## TlBiSeS in R3m
r2SCAN+rVV10 results
zz component of the Tl electric-field-gradient tensor in its principal axis system: -6.37 ×10²¹ V/m²
Tl-site field-gradient asymmetry parameter: 0.00
zz component of the Bi electric-field-gradient tensor in its principal axis system: 0.65 ×10²¹ V/m²
Bi-site field-gradient asymmetry parameter: 0.00
magnitude of CQ(Bi): 6.63 MHz
highest NQR transition frequency for Bi: 1.11 MHz

## HfTi2NbC4 (hafnium titanium niobium carbide) in P2/m
r2SCAN results
zz component of the Hf electric-field-gradient tensor in its principal axis system: 2.25 ×10²¹ V/m²
Hf-site field-gradient asymmetry parameter: 0.40
magnitude of CQ(Hf): 184 MHz
highest NQR transition frequency for Hf: 38.7 MHz
zz component of the Nb electric-field-gradient tensor in its principal axis system: -1.76 ×10²¹ V/m²
Nb-site field-gradient asymmetry parameter: 0.46

## BaHfBi2 intermetallic in R-3m
r2SCAN+rVV10 results
zz component of the Ba electric-field-gradient tensor in its principal axis system: -2.53 ×10²¹ V/m²
Ba-site field-gradient asymmetry parameter: 0.00
magnitude of CQ(Ba): 14.4 MHz
highest NQR transition frequency for Ba: 7.22 MHz
zz component of the Hf electric-field-gradient tensor in its principal axis system: -5.05 ×10²¹ V/m²
Hf-site field-gradient asymmetry parameter: 0.00

## FrTiTe2 (francium titanium telluride) in C2/c
r2SCAN+rVV10 results
zz component of the Fr electric-field-gradient tensor in its principal axis system: 5.62 ×10²¹ V/m²
Fr-site field-gradient asymmetry parameter: 0.79
zz component of the Ti electric-field-gradient tensor in its principal axis system: -3.38 ×10²¹ V/m²
Ti-site field-gradient asymmetry parameter: 0.14
magnitude of CQ(Ti): 20.2 MHz
highest NQR transition frequency for Ti: 4.31 MHz

## Ca2ZnAl2 in Immm
r2SCAN results
zz component of the Ca electric-field-gradient tensor in its principal axis system: 0.97 ×10²¹ V/m²
Ca-site field-gradient asymmetry parameter: 0.40
magnitude of CQ(Ca): 0.962 MHz
highest NQR transition frequency for Ca: 0.203 MHz
zz component of the Zn electric-field-gradient tensor in its principal axis system: 4.05 ×10²¹ V/m²
Zn-site field-gradient asymmetry parameter: 0.21

## C18H30CoN8O10 in P-1
r2SCAN+rVV10 results
zz component of the Co electric-field-gradient tensor in its principal axis system: 11.5 ×10²¹ V/m²
Co-site field-gradient asymmetry parameter: 0.89
magnitude of CQ(Co): 117 MHz
highest NQR transition frequency for Co: 22.9 MHz

## LiTlAg2Br6 (lithium thallium silver bromide) in R3
r2SCAN+rVV10 results
zz component of the Li electric-field-gradient tensor in its principal axis system: 0.009 ×10²¹ V/m²
Li-site field-gradient asymmetry parameter: 0.00
magnitude of CQ(Li): 0.0091 MHz
highest NQR transition frequency for Li: 0.0045 MHz
zz component of the Tl electric-field-gradient tensor in its principal axis system: 0.75 ×10²¹ V/m²
Tl-site field-gradient asymmetry parameter: 0.00

## Ta2Co3Zn2 in R-3m
r2SCAN results
zz component of the Ta electric-field-gradient tensor in its principal axis system: 30.1 ×10²¹ V/m²
Ta-site field-gradient asymmetry parameter: 0.00
magnitude of CQ(Ta): 2310 MHz
highest NQR transition frequency for Ta: 495 MHz
zz component of the Zn electric-field-gradient tensor in its principal axis system: -3.16 ×10²¹ V/m²
Zn-site field-gradient asymmetry parameter: 0.00

## Na2AgPaBr8 (sodium silver protactinium bromide) in P2/m
r2SCAN+rVV10 results
zz component of the Pa electric-field-gradient tensor in its principal axis system: 4.21 ×10²¹ V/m²
Pa-site field-gradient asymmetry parameter: 0.54

## CrAmOS2 in C2/m
r2SCAN results
zz component of the O electric-field-gradient tensor in its principal axis system: 3.14 ×10²¹ V/m²
O-site field-gradient asymmetry parameter: 0.05
magnitude of CQ(O): 1.94 MHz
highest NQR transition frequency for O: 0.583 MHz

## MoFeO4F in P4/nmm
r2SCAN+U results
zz component of the O electric-field-gradient tensor in its principal axis system: 4.45 ×10²¹ V/m²
O-site field-gradient asymmetry parameter: 0.29
magnitude of CQ(O): 2.76 MHz
highest NQR transition frequency for O: 0.814 MHz
zz component of the F electric-field-gradient tensor in its principal axis system: 12.1 ×10²¹ V/m²
F-site field-gradient asymmetry parameter: 0.00

## NH4OsCl6 in P-1
r2SCAN+rVV10 results
zz component of the N electric-field-gradient tensor in its principal axis system: 0.139 ×10²¹ V/m²
N-site field-gradient asymmetry parameter: 0.16
magnitude of CQ(N): 0.069 MHz
highest NQR transition frequency for N: 0.054 MHz